Computed values

1. wurtzite gallium(III) nitride [#186], nearest-neighbor In_Ga–Mn_Ga pair, defect charge +1, electron spin 3/2, point symmetry ~C1: DD-PBE0 on HSE06 geometries total spin population on the Ga atoms 0.10 electrons, total spin population on the In atoms 0.01 electrons, total spin population on the Mn atoms 2.98 electrons, total spin population on the N atoms -0.09 electrons